Simulation summary

S substituting for Si at the tetragonal WSi2(110)/Ti-terminated TiN(111) coincidence interface, on the highest-compression Si site, 1 solute per 0.71 nm², 4:9 surface-cell ratio, 0.2° in-plane rotation, TiN under 1.2% and 0.4% strain; r2SCAN meta-GGA (remark: not checked against measurements; an idealized interface, with no sites tried inside the TiN); E_seg relative to a substitutional site in bulk WSi2 (negative if bound): -1.52 eV
aqueous half-reaction [MoF5(OH)]⁻ + H⁺ + e⁻ ⇌ [MoF5(H2O)]⁻; PBE0-D3(BJ)/SMD//B3LYP-D4 with no outer waters (remark: the same calculation in ωB97M-V/SMD missed its lab check; the method's mean absolute error on like measurements is 0.38 V); standard redox potential (vs. SHE): 0.46 V
Si (space group Fd-3m, cubic), ordered alloy with Mg substituting for 1 of 16 Si atoms, charge-neutral Si15Mg cell with F-43m symmetry, sheared on the (111) plane in the [11-2] direction, remaining stresses relaxed to zero; RPBE (remark: not checked against measurements; the functionals may not fail in the same way; earlier instabilities weren't tested); ideal shear strength (ISS) taken as the first peak in true stress: 5.06 GPa; engineering shear strain at peak shear stress: 26.2 %; change in ideal shear strength relative to the pure host: -35.2 %
O(2×1)/Mo(110) with threefold-hollow adsorption at θ_O = 0.5, surface Mo atom (bonded to 2 O and 10 Mo, and to O of the adsorbate; 1.1 Å below the adsorbate-free surface's top heavy atom) beside reacted Si(OEt)4 (split into C6H15O3Si (on Mo and O) and C2H5O (on Mo)), 0.89 nm⁻² coverage; RPBE ΔSCF on r2SCAN+rVV10 geometries (remark: its lab check passed, but had no case like this; other products may be lower); Mo 3d5/2 core-level binding energy (CLBE, Fermi-level reference, aligned to one measured peak): 228.35 eV; molybdenum 3d5/2 core-electron binding energy shift (ΔCEBE) from the same level in the substrate: 0.46 eV
the gas-phase dissociative electron attachment e⁻ + SiHBrI2 → SiHBrI⁻ + I; B2GP-PLYP-D3(BJ)//ωB97X-D3(BJ) (remark: not checked against measurements); Eth (thermochemical, 0 K): 0.41 eV
reaction SiBr3I⁺(g) → SiBr2I(g) + Br⁺(g); ωB97M-V//ωB97X-D3(BJ) (remark: not checked against measurements); dissociation energy at 0 K: 5.74 eV
holes self-trapped as a peroxide in the +2 charge state in amorphous indium gallium oxide (In:Ga atomic ratio 3:1), on atoms up to a few Å from an O site at the VB top, whose original bonds to In measured 2.03, 2.05 and 2.21 Å, Fermi level at the CB bottom, compared with the defect-free film; HSE06 hybrid DFT (remark: a learned potential made the glass; not checked against measurements, and a related check on crystals missed; one site in one model); formation energy in charge state +2: 2.36 eV
Al_In with added H near the a-HfO2/a-In3GaZn2O8 interface, within non-crystalline In3GaZn2O8, 6.9 Å from interface no. 1; HISS (remark: one site in one model; shallow levels aren't counted); most stable charge state over the full EF range of the a-In3GaZn2O8 bandgap: 1 e
one Pt atom on suspended graphene with a C mono-vacancy under 4% tensile biaxial strain; HSE06+rVV10 on r2SCAN+rVV10 geometries (remark: the same calculation in r2SCAN+rVV10 missed its lab check); depth of the deepest binding site below the free-atom energy (positive if bound): 8.37 eV; ETS − E_free atom for penetration through the sheet: -6.83 eV; energy of the lowest-energy site referenced to the adatom on the pristine sheet: -6.44 eV; ΔETS for passing through the sheet (ref. adatom on pristine sheet): -4.90 eV
amorphous MoO3, OH coverage 4.1 nm⁻² (native MoOx model), reaction O-[C6H11]* + HfCl4 → O-HfCl3* + [C6H11]Cl at a full inhibitor layer of 3-hexyne (bound by hexyne + H* → C6H11*; 2.7 per nm²), less one molecule per cell,, simulation cell cross-section 1.46 nm²; rev-vdW-DF2//r2SCAN+rVV10 (remark: not checked against measurements; one patch of a glass that a learned potential made); ΔE_rxn (separated reactants → adsorbed products): 0.33 eV; reaction energy from the separated reactants to the separated products: 0.82 eV
CH3N(CH2)CHCN(CH3)CH3 on the (0001) surface of cobalt; optB88-vdW//rev-vdW-DF2 (remark: the same calculation in rev-vdW-DF2 missed its lab check); formation energy taking CH4(g), NH3(g) and H2(g) as reference states: 5.55 eV
GaN (space group P63mc), ordered alloy with Al on 1 of 4 Ga sites, wurtzite structure, neutral Ga3AlN4 cell of symmetry P3m1, Al fills whole (0001) planes, in shear on (10-10) along [-12-10], other stresses relaxed; DFT (PBEsol); τ_true at shear strain γ = 1.4%: 1.55 GPa; τ_true at shear strain γ = 3.5%: 3.86 GPa; τ_true at shear strain γ = 7%: 7.54 GPa; τ_true at shear strain γ = 10.5%: 10.9 GPa; τ_true at shear strain γ = 14%: 13.8 GPa; τ_true at shear strain γ = 17.5%: 16.2 GPa
amorphous Al2O3 with 7.2 F per nm², C atom (bonded to 2 H, C and S) of intact adsorbed EtSH, coverage 0.90 per nm²; r2SCAN+rVV10 (remark: one small patch, and a learned potential made the glass; the surface is metastable, as it has a lower form; a bond of the surface opens); internuclear distance of the carbon-hydrogen bond: 1.09 Å; C–C bond length: 1.51 Å; internuclear distance of the carbon-sulfur bond: 1.83 Å; height above the topmost non-hydrogen atom of the adsorbate-free surface: 1.6 Å
the reaction SiH2N(CH3)2* → SiHN(CH3)2* + H* on Si/Ti-terminated C54-TiSi2(131) (axes a < b < c); harmonic transition-state theory on RPBE//rev-vdW-DF2; lg(k_fwd/s⁻¹) at 200 °C: 5.6; lg(k_fwd/s⁻¹) at 300 °C: 7.1; lg(k_fwd/s⁻¹) at 400 °C: 8.1; log10 kb (s⁻¹ per site, unit coverages) at 300 °C: 6.7
unsupported (110) nanosheet of 16 cation layers taken from cubic rock-salt MgO (Fm-3m), pristine surface; r2SCAN+rVV10 (remark: not checked against measurements); CN_eff (cation layer 1 from the surface, two-face average): 3.9; CN_eff (cation layer 2 from the surface, two-face average): 5.9; CN_eff (cation layer 3 from the surface, two-face average): 6.0; CN_eff (cation layer 4 from the surface, two-face average): 6.0; CN_eff (cation layer 5 from the surface, two-face average): 6.0; CN_eff (cation layer 6 from the surface, two-face average): 6.0
the gas-phase reaction Ir(MeCp)(cod) → Ir(cod) + MeCp, cod: 1,5-cyclooctadiene; ωB97M(2)//PBE0-D3(BJ) (remark: not checked against measurements; far from the other functionals); molar enthalpy of reaction at 298 K: 512.2 kJ mol⁻¹
sellaite (MgF2), Mo dopant on a Mg site; DD-RSH-CAM (remark: less sure for a partly filled d or f shell; the carriers may be the host's own; a charge may not be stable; the host's gap may be too wide); (4+/3+) charge transition level above the VBM: 1.84 eV; (4+/3+) charge transition level below the CBM: 12.37 eV; (3+/2+) charge transition level above the VBM: 3.22 eV; (3+/2+) charge transition level below the CBM: 10.98 eV
monoclinic ZrO2 (P21/c), epitaxially strained to the (111) plane of the polar phase at +3% biaxial strain, in its own lowest-energy orientation; DFT (PBEsol) (remark: not checked against measurements); average clamped static dielectric constant: 22.4; static κ normal to the film at fixed strain, with the long axis about 55° and the 2-fold axis about 55° off the film normal and the normal in the obtuse angle: 22.5; orientationally averaged ε∞: 5.46; smallest eigenvalue of the static εr tensor at zero strain change: 18.1; intermediate principal value of the clamped static dielectric tensor: 23.7; maximum principal static dielectric constant, strain-clamped: 25.5
amorphous In-Ga oxide (In:Ga = 2:1), O atom (bonded to 2 In and 2 Ga at 1.91 to 2.19 Å), defect-free, quenched sample 1; HSE06 on r2SCAN geometries (remark: such values missed their lab check; a learned potential made the glass); nuclear quadrupole coupling constant C_Q of ¹⁷O: 3.40 MHz
beta-Ga2O3, N dopant on an O site next to a vacancy on the Ga sublattice, charge -1, spin 1/2, on the Ga site with 4 O at a mean 1.84 Å and the O site with 3 Ga at a mean 1.87 Å, about C1 symmetry, nucleus: N with 1 O at 1.34 Å and 2 Ga at 1.93 to 2.12 Å, part of the defect and with the most spin; HSE06 hybrid DFT (remark: this charge is never the stable one); isotropic ¹⁴N hfcc: 31.2 MHz; nitrogen-14 anisotropic hyperfine parameter (A∥ − a)/2: 34.5 MHz; ¹⁴N quadrupole coupling constant e²qQ/h: -4.58 MHz; asymmetry parameter η: 0.87; Voronoi spin population of the atom: 0.665 electrons; s-projected spin magnetization within the atom's PAW sphere: 0.019 electrons
the gas-phase dissociative ionization e⁻ + GeMe(OH)3 → GeMe(OH)2⁺ + OH + 2 e⁻; B2GP-PLYP-D3(BJ)//ωB97X-D3(BJ) (remark: not checked against measurements); Eth (thermochemical, 0 K): 11.46 eV
amorphous HfO2/monolayer WSe2 stack, mean line of the regular Se atoms inside the monolayer WSe2 in a stack; HSE06 ΔSCF on HSE06+D3(BJ) geometries (remark: one small model of the interface); difference of the Se 3d binding energy from that of gaseous H2Se (the solid's counted from the valence band maximum of monolayer WSe2, and the gas's from the vacuum level): -8.44 eV
AlN, Tc dopant on an Al site, charge 0, atom: N with 4 Al at 1.91 to 1.95 Å, 2.6 Å from the defect; r2SCAN meta-GGA; ground-state q_Bader(N): -2.36 e; shift in the QTAIM atomic charge of N from its value in the defect-free crystal: 0.04 e
a free-standing (101) film of 6 cation layers cut from polar orthorhombic (Pca21) Hf0.5Zr0.5O2, polar axis c, Hf and Zr in alternate planes, with 1 × (F⁻ added on the positive face and O replaced by F on the negative face) per 37 Å² cell; r2SCAN+rVV10 (remark: not checked against measurements); average bond length d_avg in cation layer 1 counted from the face on the positive side of the polarization: 2.054 Å; average bond length d_avg in cation layer 2 counted from the face on the positive side of the polarization: 2.146 Å; average bond length d_avg in cation layer 3 counted from the face on the positive side of the polarization: 2.139 Å; average bond length d_avg in cation layer 4 counted from the face on the positive side of the polarization: 2.141 Å; average bond length d_avg in cation layer 5 counted from the face on the positive side of the polarization: 2.138 Å; average bond length d_avg in cation layer 6 counted from the face on the positive side of the polarization: 2.054 Å
amorphous In-Ga-Zn oxide (In:Ga:Zn = 2:1:2), O atom (bonded to 2 In and 1 Zn; 3.43 Å from the defect) at an O vacancy (charge +2; the missing O was bonded to 3 In; nearest metals In at 2.2 Å, In at 2.9 Å, In at 3.0 Å, Zn at 3.1 Å and Ga at 3.6 Å); HSE06 on r2SCAN geometries (remark: such values missed their lab check; a learned potential made the glass); nuclear quadrupole coupling constant C_Q of ¹⁷O: 5.45 MHz
InGaZnO4 in the amorphous state, Zn atom (neighbours O at 1.91, 1.98, 1.98 and 2.09 Å; nearest metal Zn at 2.98 Å; 2.79 Å from the defect) at interstitial H (charge +1; as a hydroxyl; nearest metals In at 2.4 Å, In at 2.7 Å, Zn at 2.8 Å, Ga at 2.8 Å and In at 2.9 Å); LAK ΔSCF on r2SCAN geometries (remark: not checked against measurements; a learned potential made the glass; without the cell's charged background, about 0.2 eV higher per unit of positive charge); Zn 2p core-level shift (CLS) from the mean Zn binding energy in the pristine film: 0.16 eV
hydroxylated (0001) surface of wurtzite ZnO, bearing 5.6 bridging OH per nm², after uptake of 7.4 HF per nm², removal of one surface atom as ZnF2(g), 1.08 nm^2 surface supercell; rev-vdW-DF2//r2SCAN+rVV10 (remark: not checked against measurements; a rebuilt layer, which a real surface needn't reach; an upper bound; the polar slab has an unscreened field); energy required for removal at the least strongly held site found, any ligands being taken from the surface: 3.30 eV
F interstitial in 1:4:1 (In:Ga:Zn) amorphous In-Ga-Zn oxide, site occupied as fluoride at defect charge -1, F lying 2.07 and 2.24 Å from two Ga cations and 2.35 Å from one In, electron chemical potential at the CBM, ½F2 reference state; DD-PBE0 (remark: a learned potential made the glass; not checked against measurements; one site in one model); formation energy in charge state -1: -3.55 eV
CuAu-I ordered In0.5Ga0.5As, vacancy on the As sublattice next to the H interstitial, In and Ga in alternate (001) planes (the real alloy is mostly random), charge 0, Cs symmetry, local vibrational mode: the 3rd highest of 3, a bend or wag of H across its bond to Ga; PBEsol at r2SCAN's lattice (remark: the structure may be metastable in r2SCAN); ω_harm (64-site cell, 1 k-point): 489 cm⁻¹
zinc-blende BAs, O dopant on an As site; DD-RSH-CAM (remark: this method missed its lab check); highest stable charge state: 1 e; lower end of the stable charge-state range: -1 e
gaseous SiI3N(C(CH3)(NCH3))(CH3), 10 Pa in N2 diluent (100 Pa); unimolecular rate theory on PBE0-D3(BJ) (remark: the same calculation in ωB97M-V missed its lab check on main-group rates; faster routes may be missing); log₁₀ k_uni,tot (s⁻¹), upper bound for one-step decomposition at T = 100 °C: -19.3; log₁₀ k_uni,tot (s⁻¹), upper bound for one-step decomposition at T = 200 °C: -11.5; log₁₀ k_uni,tot (s⁻¹), upper bound for one-step decomposition at T = 300 °C: -6.4; log₁₀ k_uni,tot (s⁻¹), upper bound for one-step decomposition at T = 400 °C: -2.8; T at which k_uni,max = 0.01 s⁻¹ (upper bound, all one-step unimolecular decomposition channels): 430 °C
bare (0001) face of ruthenium, reaction Hf(NMe2)4 → C8H23HfN4* + H* (by C-H scission; Hf(NMe2)4 = tetrakis(dimethylamido)hafnium) at a full inhibitor layer of ethanethiol (bound by EtSH → C2H5S* + ½ H2; 6.3 per nm²), simulation cell cross-section 1.57 nm²; r2SCAN+rVV10 (remark: not checked against measurements); ETS relative to the separated reactants: 2.14 eV; activation energy Ea referenced to the adsorbed state: 2.83 eV; TS energy on the inhibited surface relative to that on the uninhibited surface, each at its best site: 5.72 eV